DFT results

Crystal; Theory; Remark; Atomic adsorption energy with respect to the isolated atom (negative means binding) [eV]
a single Mo adatom on Cu(100) with Sb in a quarter of its top layer; r²SCAN+rVV10; "this method missed its lab check on metal adatoms; a lower site may have been missed; the adatom is metastable, as it's lower once it enters or rearranges the surface; the added element's arrangement is assumed"; -2.276
single Mo adatom on one layer of pseudomorphic Ag on Ru(0001); RPBE; "the same calculation in r2SCAN+rVV10 missed its lab check on metal adatoms; the added element's arrangement is assumed"; -1.531